Computed values

r2SCAN+rVV10 gives a C atom (in a molecule with no bond to the surface; bonded to 2 H and 2 C; one of 2 alike) of intact adsorbed (1,3-cyclohexadiene)(methylcyclopentadienyl)iridium on α-cristobalite SiO<sub>2</sub>(101) surface with 4.9 single silanol groups per nm² (adsorbed at an areal density of 0.61/nm²) a shortest bond length C-H of 1.09 Å, a longest bond length C-H of 1.10 Å, a shortest bond length C-C of 1.52 Å, a longest bond length C-C of 1.53 Å and a height above the adsorbate-free surface's top heavy atom of 3.6 Å.